ZrTi3C2Sb2 [P3m1, trigonal]; r2SCAN; bulk modulus: 144 GPa
Ca2ScTaO6 [P2_1/c, monoclinic]; r2SCAN; formation energy: -3.50 eV per atom